AlGaN2 [R3m], -1.6% biaxial strain in the (0001) plane by r2SCAN (remark: without LO-TO splitting) → highest Γ-point phonon frequency 817 1/cm
magnesium molybdenum nitride MgMoN2 [#194] by PBEsol (remark: without LO-TO splitting) → highest Γ-point phonon frequency 781 1/cm
radium tin oxide RaSnO3 [#221] by PBEsol (remark: without LO-TO splitting) → highest Γ-point phonon frequency 554 1/cm
SnGeO2 [#129], +2% uniaxial strain along [100] by LDA (remark: without LO-TO splitting) → highest Γ-point phonon frequency 544 1/cm
cesium strontium zinc bromide Cs2SrZnBr6 [#225] by CAM-B3LYP (remark: without LO-TO splitting) → highest Γ-point phonon frequency 176 1/cm
barium telluride BaTe [#221], at 1.5 GPa by r2SCAN (remark: without LO-TO splitting) → highest Γ-point phonon frequency 78 1/cm
Mn2AlB2 MAB phase [Cmmm], +2% uniaxial strain along [100], other dimensions held by r2SCAN (remark: without LO-TO splitting) → highest Γ-point phonon frequency 886 1/cm
MgZn3Se3Te [Pmm2] by r2SCAN (remark: without LO-TO splitting) → highest Γ-point phonon frequency 318 1/cm
strontium copper oxide Sr2CuO4 [#139], at 16 GPa by PBEsol (remark: without LO-TO splitting) → highest Γ-point phonon frequency 704 1/cm
Cd3Mn3S2Se4 [P-3m1] by PET-OMat-S (machine-learned potential) (remark: not the ground state; without LO-TO splitting) → highest Γ-point phonon frequency 233 1/cm
Al3NPAs [#156], at 16 GPa by PBEsol (remark: without LO-TO splitting) → highest Γ-point phonon frequency 740 1/cm
SrVAsO6 [#149] by PET-OMat-S (machine-learned potential) (remark: without LO-TO splitting) → highest Γ-point phonon frequency 705 1/cm